Computed values

SiO2(101) surface in the α-cristobalite phase with a silanol number of 4.9 OH/nm² (single silanols), etch step (*O)3Ge(OH) + HCl(g) → (*O)3GeCl + H2O(g) (HCl replacing OH; Ge in place of the reacting Si atom), 1.63 nm² surface cell
functional: r²SCAN+rVV10
r(Ge–Cl) (newly formed bond, product): 2.10 Å